DFT results

| crystal | symmetry | system | functional | result |
|---|---|---|---|---|
| Sr4CuO8 | Cc, monoclinic | (1 1 -1) facet | r2SCAN+U+rVV10 | surface formation energy 0.81 J/m^2 |
| Sr5PtBi3 | P63/mcm | compare: mixture | RPBE | volume V from the Hammer–Hansen–Nørskov functional (RPBE) 37.30 A^3/atom; ΔEf (RPBE) -0.852 eV per atom; maximum local magnetic moment (RPBE) 0.00 μB |
| tungsten digermanide (WGe2) | I4/mmm, tetragonal | (1 1 0) facet | r2SCAN | WF 4.31 eV |
| Al3Ga5GeO14 | Cm, monoclinic | - | DD-r2SCANH with spin-orbit coupling | smallest vertical gap relative to the band gap Eg, both from DD-r2SCANH 0.09 eV |
| W2TaAl2LiN6 | C222_1, orthorhombic | (1 0 0) facet | r2SCAN | surface formation energy 2.66 J/m^2 |
| ScCdYTe4 | Imma, orthorhombic | - | HSE06 | calculated E_gap 0.59 eV |
| TiAlBiSrO6 | R3, rhombohedral | (11-23) facet | r2SCAN | surface formation energy 1.18 J/m^2 |
| Sn5Ni4CoZr3Sc2 | C2, monoclinic | - | r2SCAN | calculated E_gap 0.00 eV |
| Sc2BaTeSe3 | Cmcm, orthorhombic | - | r2SCAN | calculated E_gap 0.91 eV |
| ThSc8CsGe2N6 | Pmmn, orthorhombic | - | r2SCAN | calculated density 5.13 g/cm^3; formation energy ΔEcp relative to the most competing phases 123 meV atom⁻¹; cohesive energy Ec 5.76 eV per atom; D(EF) 0.30 per eV per atom |
| Mg3B2N4 | P4_2/nnm, tetragonal | Li at the Mg position (Li(Mg)) | r2SCAN, against HSE06's band edges | acceptor ionization energy 1.66 eV; distance of the deepest charge transition level from the closer band edge 1.66 eV |
| Ca2SrO3 | C2/m, monoclinic | - | r2SCAN, averaged at 300 K, over all directions | mean hole effective mass mh* 1.44 m0 |
| MgSi4C3N2 | I-4m2, tetragonal | - | r2SCAN+rVV10 | bulk elastic modulus 214 GPa |
| SnZnNaPS | R3m, rhombohedral | - | HSE06 | calculated smallest direct gap 2.50 eV |
| LiVO3·H2O | P21/m | (10-2) surface | r2SCAN+rVV10 | surface formation energy 0.52 J/m^2 |
| MgRu3Os3Al2Si7 | P-1 | - | r2SCAN+rVV10 | ΔEf -0.58 eV per atom |